Calculated properties

When Mg2Fe3Al (R-3m) is calculated with r²SCAN+DMFT at 600 K with a fixed double counting, paramagnetic, from the conductivity under 0.5 eV, the plasma energy of the conductivity under 0.5 eV by DMFT is 3.95 eV.